{"formula": "Si-Si oxidation in SiH(SiH3)F-SiH3 (Si cluster model) by aqueous H2O2 + HF", "case": "3 further explicit waters, etchant at 1 mol/L, its parts already together, multistep oxidation", "xc": "B3LYP-D4/C-PCM", "remark": "this method missed its lab check", "Gibbs energy rise at 25 °C (between the two points that set ωB97M-V's barrier) [kJ/mol]": 73.8}
{"formula": "Ni3Si", "sg": "No. 221", "case": "Ta dissolved, rich limits set by the pure elements or spontaneous vacancies, ignoring other compounds", "xc": "optB86b-vdW on r2SCAN geometries", "remark": "not checked against measurements; a lower, disordered structure isn't counted; this route is in doubt", "equilibrium activation energy of diffusion as an interstitial, from its most stable site (Ni-rich) [eV]": 6.85, "equilibrium activation energy of diffusion as an interstitial, from its most stable site (Si-rich) [eV]": 5.24}
{"formula": "bare monoclinic HfO2(001)", "case": "C atom (bonded to F and 2 C, and to Hf of the surface) of intact adsorbed hexafluorobutadiene, coverage 0.95 per nm²", "xc": "PBEsol ΔSCF on r2SCAN+rVV10 geometries", "remark": "its lab check passed, but had no case like this; the surface is metastable, as it has a lower form; at best metastable, as a reacted form is lower; a bond of the surface opens", "core-level C 1s binding energy (from the vacuum level of the adsorbate-free surface, calibrated to one measured line) [eV]": 291.93}
{"formula": "the gas-phase reaction Hf(N(CH3)2)4 + SiH3NHSiH3 → Hf(N(SiH3)2)(N(CH3)2)3 + HN(CH3)2", "case": "second reactant: a molecular model of an imide bridge; surface modeled: silicon nitride", "xc": "ωB97M-V//ωB97X-D3(BJ)", "remark": "not checked against measurements", "Gibbs energy of reaction at 200 °C and 1 bar [kJ/mol]": -28.2, "Gibbs energy of reaction at 300 °C and 1 bar [kJ/mol]": -28.0, "Gibbs energy of reaction at 400 °C and 1 bar [kJ/mol]": -27.9}
{"formula": "the gas-phase protolysis W(CH3)5(NH2) + NH3 → W(CH3)4(NH2)2 + CH4", "xc": "transition-state theory with Eckart tunneling on PW6B95-D3(BJ)//ωB97X-D3(BJ)", "remark": "the same calculation in ωB97M-V missed its lab check on rates", "log10 of the rate constant in cm³ molecule⁻¹ s⁻¹ (100 °C, high-pressure limit)": -22.8, "log10 of the rate constant in cm³ molecule⁻¹ s⁻¹ (200 °C, high-pressure limit)": -21.3, "log10 of the rate constant in cm³ molecule⁻¹ s⁻¹ (300 °C, high-pressure limit)": -20.2, "log10 of the rate constant in cm³ molecule⁻¹ s⁻¹ (400 °C, high-pressure limit)": -19.4}
{"formula": "In-Ga-Zn oxide (amorphous, 3:2:1 metal atomic ratio)", "case": "O atom (of a hydroxyl; neighbours In at 2.16 Å (which has 6 O), In at 2.30 Å (5 O), In at 2.37 Å (6 O); H at 0.979 Å; 0.98 Å from the defect) at interstitial H (charge +1; as a hydroxyl; nearest metals In at 2.5 Å, In at 2.5 Å, In at 2.6 Å, In at 3.1 Å and Ga at 3.3 Å)", "xc": "LAK ΔSCF on r2SCAN geometries", "remark": "a learned potential made the glass; without the cell's charged background, about 0.2 eV higher per unit of positive charge", "core-level O 1s binding-energy shift (relative to its element's mean in the defect-free film) [eV]": 1.54}
{"formula": "polar orthorhombic (Pca21) ZrO2 with Lu on 6.25% of the cation sites and compensating vacancies on 1.56% of the O sites", "case": "clamped to the polar phase's (001) plane at -2% biaxial strain, in its own lowest orientation, one quasi-random Zr30Lu2O63 cell", "xc": "r2SCAN+rVV10", "volume per cation site [Å³]": 34.02, "mean in-plane stress (positive if tensile) [GPa]": -1.2}
{"formula": "the reactant complex of the gas-phase protolysis WO2Cl2 + H2O2 → WO2(OOH)Cl + HCl", "case": "singlet", "xc": "PW6B95-D3(BJ)//ωB97X-D3(BJ)", "remark": "not checked against measurements", "enthalpy at 298 K relative to the separated reactants [kJ/mol]": -41.1}
{"formula": "hydroxylated α-cristobalite SiO2(101) (single silanols, 4.9 OH/nm²)", "case": "band of the Si-O stretch of OH bonded to Si (mixed with the bend of CH bonded to two C and Hf; the lower in wavenumber of 2 such; 2 modes per cell) at the reacting site after the step O-H* + HfCp(NMe2)3 → O-Hf(C5H5)(NMe2)2* + HNMe2, 1.6 nm² cell", "xc": "DFT-PBEsol", "remark": "such values missed their lab check in r2SCAN+rVV10; the product may have lower forms", "harmonic wavenumber (intensity-weighted mean) [cm-1]": 897}
{"formula": "Si", "case": "Al–Al defect pair (Al_Si–Al_Si), net spin 1 μB at charge -1 and 0 μB at charge -2", "xc": "DFT-r2SCAN", "remark": "the pair isn't bound at some charges; one charge would lose its carrier to a band; such barriers missed their lab check, and real ones can be far lower", "classical capture barrier from the configuration-coordinate curves (electron capture at charge -1) [eV]": 0.07, "Marcus capture barrier (electron capture at charge -1) [eV]": 0.07, "Marcus capture barrier (hole capture at charge -2) [eV]": 0.67}
{"formula": "Al2O3 on Si(001)", "case": "Al atom (bonded to 4 O at 1.72 to 1.90 Å; 3.2 Å from the defect's centre; 5.9 Å into the amorphous Al2O3 from the other interface) at an O vacancy (charge +2; 6.7 Å into the amorphous Al2O3 from the interface) in a stack", "xc": "PBEsol ΔSCF on HSE06 geometries", "remark": "atoms' shifts narrowly missed their lab check; one small model of the interface; includes a wider rearrangement of the stack; atoms move off their sites; a final state kept from drawing electrons into an empty level; the frozen core made Al's shifts 12% off in test molecules", "core-level Al 2p binding-energy shift (relative to the mean line inside the amorphous Al2O3 without the defect) [eV]": 0.80, "initial-state part of the Al 2p shift (relative to the mean line inside the amorphous Al2O3 without the defect) [eV]": 0.85, "final-state (screening) part of the Al 2p shift (relative to the mean line inside the amorphous Al2O3 without the defect) [eV]": -0.05}
{"formula": "β-Si3N4(0001) with 6.0 F and 6.0 NH per nm²", "case": "band of the Si-F stretch of F bonded to Si (mixed with the antisymmetric Si-N stretch of NH bonded to two Si; motion of the slab's own bonds; 9 modes per cell), 1.5 nm² cell", "xc": "DFT-PBEsol", "remark": "not checked against measurements", "infrared intensity (per cell, field normal to the surface) [km/mol]": 260}
{"formula": "rhombohedral LaAlO3", "sg": "R-3c", "case": "Sr on La's site next to Sr on La's site, charge 0, atom: Sr with 12 O at 2.37 to 3.07 Å, part of the defect", "xc": "PBEsol ΔSCF on r2SCAN geometries", "remark": "such values missed their lab check, which had only other elements", "core-level Sr 3d binding-energy shift (relative to Sr on La's site at charge -1) [eV]": -0.13}
{"formula": "MoO2(acac)2 adsorbed on Mo(110) precovered with 1.7 acac per nm²", "case": "1.75 nm² cell, acac: acetylacetonate", "xc": "RPBE//rev-vdW-DF2", "remark": "the same calculation in rev-vdW-DF2 missed its lab check on clean surfaces; an adsorbed state may be short-lived; the search may have missed a lower arrangement of the layer", "change in adsorption energy from the clean surface (positive if weaker) [eV]": 1.54}
{"formula": "WSi2", "sg": "No. 139", "case": "V_Si–F complex, F next to 1 W and 4 Si, including the vacancy's formation, F taken from HF with release of H2, removed Si referred to the pure element", "xc": "PBEsol on rescaled r2SCAN geometries", "remark": "not checked against measurements; vacancy energies converge slowly with the cell's size in this crystal", "solution energy (without zero-point energy) [eV]": 3.66, "solution energy (with zero-point energy from r2SCAN) [eV]": 3.59}
{"formula": "regular O atom near the interface of SiO2 on 4H-SiC(1-100)", "case": "1.2 Å into the amorphous SiO2 from interface 2, total charge +1, reaction: H in a bond of the channel → H on the interface's O", "xc": "DFT-r2SCAN", "remark": "one path at one site in one model; only H's modes are counted; not checked against measurements", "zero-point correction to the forward barrier (with hydrogen) [eV]": -0.127, "zero-point correction to the forward barrier (with deuterium) [eV]": -0.090, "zero-point correction to the reverse barrier (with hydrogen) [eV]": -0.139, "zero-point correction to the reverse barrier (with deuterium) [eV]": -0.098, "zero-point correction to the reaction energy (with hydrogen) [eV]": 0.012, "zero-point correction to the reaction energy (with deuterium) [eV]": 0.009}
{"formula": "RuAl(110) at a terrace F density of 1.0 per nm²", "case": "etch step *Ru + *F → RuF(g) (the Ru is an adatom, and takes F from the terrace), 1.00 nm² cell", "xc": "r2SCAN+rVV10", "remark": "not checked against measurements; its electronic state is in doubt; r2SCAN+rVV10's magnetism here may be an artefact", "reverse barrier (from the adsorbed products) [eV]": 0.53}
{"formula": "O vacancy in amorphous In–W–O with a cation ratio In:W of 14:1", "case": "mean over sites", "xc": "HISS", "remark": "a learned potential made the glass; leaves out levels buried in the valence band, so may be too shallow; some of its traps are shallow in r2SCAN, and may ionise in a larger cell", "filled Kohn-Sham defect level relative to the conduction band minimum (charge 0) [eV]": -1.31}
{"formula": "5-fold site on the GaF3(01-12) surface", "case": "reaction Ga(C2H5)3* → Ga vacancy + Ga(C2H5)3(g) at a top Ga atom (originally bonded to 5 F), 2.01 nm² cell", "xc": "rev-vdW-DF2//r2SCAN+rVV10", "remark": "not checked against measurements; a state may be metastable", "desorption energy of the etch product [eV]": 2.09}
{"formula": "InSb (F-43m) with Ge on 3.12% of the In sites (4.5×10²⁰ cm⁻³)", "case": "periodic array of neutral dopants, at the undoped r2SCAN+rVV10 lattice, no spin-orbit coupling", "xc": "TASK on r2SCAN geometries", "remark": "the same calculation in HSE06 missed its lab check", "theoretical change in the band gap (undoped host with as many electrons in jellium) [eV]": -0.010}
{"formula": "amorphous In-Ga-Zn oxide (In:Ga:Zn = 1:3:2)", "case": "In atom (with a share of the trapped electrons; neighbours O at 2.20, 2.23, 2.25 and 2.27 Å; nearest metal Ga at 2.69 Å; 4.38 Å from the defect) at interstitial H (charge -1; as a hydroxyl; nearest metals Ga at 2.4 Å, Ga at 2.7 Å, Ga at 2.7 Å, Zn at 2.7 Å and Zn at 2.7 Å)", "xc": "DFT-r2SCAN", "remark": "not checked against measurements; a learned potential made the glass; metals trap two of the electrons, and in HSE06 such forms are almost never as stable as charge +1; includes a lasting rearrangement of the glass; without the cell's charged background, about 0.2 eV higher per unit of positive charge; with the core hole its sign may differ", "initial-state In 1s binding-energy shift (relative to its element's mean in the defect-free film) [eV]": 0.45, "initial-state In 1s binding-energy shift (relative to the same atom without the defect) [eV]": 0.66}
{"formula": "Se-doped 3C-SiC (F-43m, 7.6×10²⁰ cm⁻³, 1.56% of C sites substituted)", "case": "periodic array of neutral dopants, at the undoped r2SCAN lattice, site symmetry -43m", "xc": "DFT-r2SCAN", "remark": "not checked against measurements", "mean nearest-neighbor distance of Se [Å]": 2.252, "displacement of Se from the lattice site [Å]": 0.00, "mean nearest-neighbor distance of the replaced atom in the undoped host [Å]": 1.887}
{"formula": "polar orthorhombic (Pca21) HfO2 with Tb on 6.25% of the cation sites and compensating vacancies on 1.56% of the O sites", "case": "stress-free, one quasi-random Hf30Tb2O63 cell, single domain, axis 1 the long one and 3 along the polarization as counted from fluorite", "xc": "DFT-r2SCAN", "remark": "not checked against measurements", "elastic constant C11 [GPa]": 363, "elastic constant C22 [GPa]": 393, "elastic constant C33 [GPa]": 391, "elastic constant C23 [GPa]": 128, "elastic constant C13 [GPa]": 109, "elastic constant C12 [GPa]": 141}
{"formula": "bare Ru(0001)", "case": "band of the skeletal bend at N bonded to two C and two Ru (mixed with the skeletal bend at Ru bonded to N and 9 Ru; torsion of CH3 bonded to N; the lower in wavenumber of 2 such; one mode per cell) at the reacting site after the step Ta(NMe2)5 → Ta(NMe2)4* + NMe2*, 1.0 nm² cell", "xc": "r2SCAN+rVV10", "remark": "the product may have lower forms", "share of the named motion in the band [%]": 19}
{"formula": "the gas-phase reaction In(CF3)3 → In(CF3)2 + CF3", "xc": "a collision-limit estimate on PBE0-D3(BJ)", "remark": "not checked against measurements", "log10 of an upper bound on the high-pressure rate constant in s⁻¹ (200 °C)": -5.0, "log10 of an upper bound on the high-pressure rate constant in s⁻¹ (300 °C)": -0.7, "log10 of an upper bound on the high-pressure rate constant in s⁻¹ (400 °C)": 2.3}
{"formula": "uncovered (111) face of iridium", "case": "band of the antisymmetric Pt-C stretch of CH3 bonded to Pt (one mode per cell) at the reacting site after the step Pt(MeCp)Me3 → Pt(MeCp)Me2* + Me*, 1.0 nm² cell", "xc": "r2SCAN+rVV10", "remark": "other bonds also changed, which the equation doesn't show; the product may have lower forms", "mean length of the stretching bonds [Å]": 2.087, "Cartesian force constant between the bond's two atoms (along the bond) [eV/Å²]": 8.3}
{"formula": "aqueous conversion of [Bi(C2H3N3)2(H2O)6]³⁺ (square antiprismatic, singlet, ligand bound by 2 ring N, protonated at ring N ×2) to [Bi(C2H3N3)2(H2O)7]³⁺ (capped square antiprismatic, singlet, ligand bound by 2 ring N, protonated at ring N ×2)", "case": "balanced by liquid water; ligand, in any protonation state: 1,2,4-triazole", "xc": "LC-ωPBE-D3(BJ)/SMD//B3LYP-D4 with no outer waters", "remark": "not checked against measurements", "standard Gibbs energy change at 25 °C [kJ/mol]": 12.6}
{"formula": "Al on Hf's site near the interface of monoclinic HfO2(001) on amorphous SiO2", "case": "0.6 Å into the monoclinic HfO2 from interface 2, at a site bonded to 7 O", "xc": "DFT-HSE06", "remark": "one site in one model; shallow levels aren't counted", "stable charge with the Fermi level at the VBM of monoclinic HfO2 [e]": 1, "stable charge with the Fermi level at the CBM of monoclinic HfO2 [e]": -1}
{"formula": "uncovered (0001) face of cobalt", "case": "surface Co atom (bonded to 9 Co, and to Al of the adsorbate; level with the adsorbate-free surface's top heavy atom; one of 3 alike) beside the adsorbed product of the step AlMe* → Al* + Me* (earlier: AlMe3 monomer dissociates at its bond to Me, then the fragment gives Me to the face), coverage 1.19 per nm²", "xc": "RPBE ΔSCF on r2SCAN+rVV10 geometries", "remark": "its lab check passed, but had no case like this; the product may have lower forms; about the mean of a spin-split line", "core-level Co 2p3/2 binding-energy shift (relative to the substrate's own line) [eV]": -0.08}
{"formula": "undercoordinated Ge atom (three bonds to Si, one dangling bond) near the boundary between SiO2 and the (001) surface of relaxed Si0.75Ge0.25", "case": "0.5 Å into the Si0.75Ge0.25 from interface 2, total charge +1, reaction: Ge-H + H in a bond of the channel → bare Ge + H2", "xc": "r2SCAN + transition-state theory with a kT/h prefactor", "remark": "one path at one site in one model; may include a change elsewhere in the stack; the reactants have a lower arrangement; the same calculation in HSE06 missed its lab check", "log10 of the zero-point-corrected forward rate per second (at 125 °C)": -3.4, "log10 of the zero-point-corrected forward rate per second (at 400 °C)": 3.5}
{"formula": "amorphous In-Zn oxide (In:Zn = 1:1)", "case": "O atom (bonded to 3 In and 1 Zn; 3.70 Å from the defect) at interstitial H (charge -1; as a hydroxyl; nearest metals In at 2.5 Å, In at 2.7 Å, In at 2.8 Å, In at 2.8 Å and In at 3.1 Å)", "xc": "LAK on r2SCAN geometries", "remark": "such values missed their lab check; a learned potential made the glass; it may ionize in a larger cell; metals trap two of the electrons, and in HSE06 such forms are almost never as stable as charge +1", "quadrupole coupling C_Q of ¹⁷O [MHz]": 2.76}
{"formula": "gas-phase abstraction Al(CH3CH(CH3)O)(CH3)2 + CF3 -> Al(CH3CH(CH2)O)(CH3)2 + CHF3", "xc": "transition-state theory with Eckart tunneling on PW6B95-D3(BJ)//ωB97X-D3(BJ)", "log10 of the rate constant in cm³ molecule⁻¹ s⁻¹ (100 °C, high-pressure limit)": -18.2, "log10 of the rate constant in cm³ molecule⁻¹ s⁻¹ (200 °C, high-pressure limit)": -17.7, "log10 of the rate constant in cm³ molecule⁻¹ s⁻¹ (300 °C, high-pressure limit)": -17.3, "log10 of the rate constant in cm³ molecule⁻¹ s⁻¹ (400 °C, high-pressure limit)": -16.9}